Computed values

When a neutral scandium vacancy (V_Sc) in Sc3SnO (space group Pm-3m) (35-atom cell) is calculated with GGA-PBEsol, the N(E) within ~0.4 eV of E_F is 0.895 states/eV per atom.

When AgLiCdSiSe2S2 (space group P1) is calculated with r2SCAN meta-GGA, the optical absorption threshold at 10 per micron is 3.170 eV, the reflectivity at 589 nm is 20.46 %, the refractive index at a wavelength of 589 nm is 2.651, the absorption index k at 589 nm is 0.032, the refractive index at a wavelength of 193 nm is 2.225 and the absorption index k at 193 nm is 1.345.

When Bi2Se3 (space group R-3c) is calculated with HSE06 hybrid DFT, the calculated width of the largest electronic gap close to E_F is 1.210 eV and the calculated occupied-unoccupied gap is 1.210 eV. In experiments on Bi2Se3 (tetradymite, R-3m), the band gap is 0.27 eV (298 K).

We ran r2SCAN meta-GGA on Ta5W3 (space group R32) and found that its density is 17.19 g/cm^3, its average distance from each atom to its closest neighbor is 2.669 Å, its lattice parameter a is 7.371 Å, its c is 8.973 Å, its average distance between Ta and its 12 nearest neighbours is 2.956 Å and its average distance between W and its 12 nearest neighbours is 2.982 Å.

When Cd substituting for Pd in Pd4Ag3Cu (space group C2/m) (1 in 16) is calculated with GGA-PBEsol, the substitutional energy is -0.7 eV.

We ran GGA-PBEsol on the RhPt3 (11-20) surface (space group R-3m) (6.9 Å film) and found that its γ_surf is 2.4 J/m².

When the CdF2 (110) surface (space group P42/mnm) (14.5 Å film) is calculated with HSE06 hybrid DFT, the calculated bandgap is 4.5 eV. Measurements on bulk CdF2 (cubic fluorite, Fm-3m) find a band gap of 8.0 eV.

When La3GaO (space group C2/m) is calculated with r2SCAN meta-GGA, the ΔE_f is -1.5 eV/atom.

When Fe4Ni5PtCu2 (space group I4/mmm) is calculated with GAM (remark: doubtful: it includes the strain energy of another functional's geometry), the mixing enthalpy with respect to P4/mmm Fe2Ni3Cu and P4/mmm Fe2Pt3Cu is 1.882 meV per atom.

When Ca3PdAg2 (space group P4/mmm) is calculated with vdW-DF-cx, the N(E) within ~0.4 eV of E_F is 0.556 states/eV per atom.

We ran PBEsol+DMFT on a neutral In-on-Ir antisite in Mg3Ir2RhIn3 (space group P-62m) (27-atom cell) and found that its largest persistent d-electron local moment in the paramagnet is 0.055 μ_B and its max. d-shell μ_inst is 1.093 μ_B.

When the YNiAl3 (001) surface (space group Pnma) (10.6 Å film) is calculated with GGA-PBEsol, the E_vac − E_F is 3.0 eV.

When ZnAl4GeN6 (space group Cm) is calculated with HSE06 hybrid DFT, the lattice parameter a is 5.421 Å, the b lattice parameter is 9.390 Å and the c is 5.056 Å.

When TiNiCu4Al2 (space group Pmmm) is calculated with r2SCAN meta-GGA, the lattice parameter a is 3.442 Å, the b lattice parameter is 5.338 Å and the c is 5.526 Å.

We ran HSE06 hybrid DFT on neutral hydrogen in an interstitial position (H_i) in Al2PAs (space group P1) (32-atom cell) (remark: doubtful) and found that its net spin magnetization integrated over the cell is 0.994 μ_B.

We ran rev-vdW-DF2 on a neutral titanium-on-tellurium antisite (Ti_Te) (next to 3 Hf) in a sheet of Hf2TiTe6 (27-atom cell) and found that its N(E) within ~0.4 eV of E_F is 0.658 states/eV per atom.

When Sr2Ni2S5O (space group Amm2) is calculated with HSE06 hybrid DFT, the calculated bandgap is 0.0 eV.

We ran GGA-PBEsol on the SrPtPdO6 (11-20) surface (space group P312) (10.4 Å film) and found that its E_vac − E_F is 6.3 eV.

We ran HISS on a neutral Pt-on-Mn antisite in MnPt4Pd3 (space group I4/mmm) (32-atom cell) and found that its N(E) within ~0.4 eV of E_F is 0.474 states/eV per atom, its spin polarization P close to the Fermi level is -44.93 % and its largest local magnetic moment (spin contribution) is 4.439 μ_B.

When a germanium substitutional on gallium (Ge_Ga) in Nb2GaC MAX phase (space group P63/mmc) (1 in 8) is calculated with DFT-LDA, the N(E) within ~0.4 eV of E_F is 0.424 states/eV per atom.

When the TaPd (110) surface (space group P4/mmm) (5.9 Å film) is calculated with LDA (VWN), the N(E) within ~0.2 eV of E_F is 0.772 states/eV per atom.

When the (010) surface of Sr3Mg2Al4 (space group C2/m) (4.8 Å film) is calculated with GGA-PBEsol, the γ_surf is 0.6 J/m².

When a calcium substitutional on barium (Ca_Ba) (9-fold site) in Ba3SrPt2O9 (space group P-3m1) (1 in 6) is calculated with BEEF-vdW (remark: doubtful: it includes the strain energy of another functional's geometry), the substitutional energy is 0.9 eV.

When the (010) surface of Fe2CoNi3 (space group Cmmm) (5.2 Å film) is calculated with r2SCAN meta-GGA, the γ_surf is 2.6 J/m².

When Hf3ZrRe8 (space group P3m1) is calculated with r2SCAN meta-GGA, the ΔE_f is -0.5 eV/atom.

We ran HSE03 on a neutral O interstitial in CsCl-type CaPd (space group Pm-3m) (32-atom cell) and found that its N(E) within ~0.4 eV of E_F is 0.307 states/eV per atom.

We ran GGA-PBEsol on a neutral gallium vacancy (V_Ga) (site 1 of 3) in Ca2Pt3CuGa4 (space group P-4m2) (30-atom cell, from the pure elements) and found that its formation enthalpy is 1.8 eV.

When a neutral phosphorus self-interstitial (P_i) in La8AsP3Te4 (space group R-3m) (32-atom cell) is calculated with r2SCAN meta-GGA, the largest host-atom relaxation distance is 0.981 Å.

When the (100) surface of VHfTaO6 (space group P42nm) (7.1 Å film) is calculated with r2SCAN meta-GGA, the largest local magnetic moment (spin contribution) is 1.599 μ_B.

We ran HSE06 hybrid DFT on a gallium substitutional on tin (Ga_Sn) (next to 5 S and 1 Te) in Sn4S6SeTe (space group Cm) (1 in 8) and found that its calculated width of the largest electronic gap close to E_F is 0.662 eV and its calculated occupied-unoccupied gap is 0.000 eV.

We ran GGA-PBEsol on Sn substituting for Al in NbRu2Al (space group Fm-3m) (1 in 8) and found that its N(E) within ~0.4 eV of E_F is 0.283 states/eV per atom.

We ran r2SCAN meta-GGA on MgIrCu2 (space group P4/mmm) and found that its N(E) within ~0.4 eV of E_F is 0.470 states/eV per atom.